Computed values

Calculations on CoB [Pnma] with DFT-PBE (remark: doubtful) yield a density of states within about 0.2 eV of the Fermi level of 0.210 states/eV per atom.
With PBE+D3, we obtain for monoclinic Bi3SbS3Te3 [Pm] (remark: doubtful) a hole mass (harmonic mean over directions) of 0.168 m_e.
Calculations on BeNi3Al2 [Cmmm] with DFT-PBE yield a lattice constant a of 4.016 Å, a lattice constant b of 12.01 Å and a lattice constant c of 2.772 Å.
Calculations on orthorhombic hafnium zirconium carbide HfZrC [Pmn21] with DFT-r2SCAN yield a density of states within about 0.2 eV of the Fermi level of 0.594 states/eV per atom.